DFT results

- CuAu-ordered InAlAs2 (P-4m2): r²SCAN+rVV10 bulk modulus 69 GPa
- monoclinic Ag4CdCs2F26Fe6 (No. 8): DFT (r2SCAN) bulk modulus 45 GPa